Calculated properties

Crystal, Space group, System, Theory, Remark, Result
hcp metallic silver, -, +1.5% isotropic strain within the (0001) plane, DFT (PBE), without LO-TO splitting, highest-frequency Γ mode without LO–TO splitting 157 cm^-1
Ga4Se3S, P-6m2, -, PET-MAD-S 1.6+D3(BJ) (machine-learned potential), -, V/N 23.6 A^3/atom